Calculated properties

| compound | system | functional | remark | result |
|---|---|---|---|---|
| Si at the Σ11 (113)[1-10] STGB in fcc Ir | substituting for Ir, 2.72 solute atoms per nm² | r2SCAN + Landauer transport | this method missed its lab check on pure metals' clean boundaries; may not be converged | specific resistance added to the clean boundary's 0.188 fΩ m²; specific resistance 0.473 fΩ m²; mean electron reflection probability 49.1 %; Landauer conductance per area 1.038 ×10¹⁵ S/m² |
| pristine surface of amorphous Al2O3 | surface Al atom (bonded to 3 O, and to Cl of the adsorbate; 0.2 Å below the adsorbate-free surface's top heavy atom) beside intact adsorbed HfCl4, coverage 0.90 per nm² | HSE06 ΔSCF on r2SCAN+rVV10 geometries | its lab check passed, but had no case like this; one small patch, and a learned potential made the glass; its calibration, in a metal, may not carry over; at best metastable, as a reacted form is lower | core-level Al 2p3/2 binding energy (from the vacuum level of the adsorbate-free surface, calibrated to one measured line) 80.04 eV |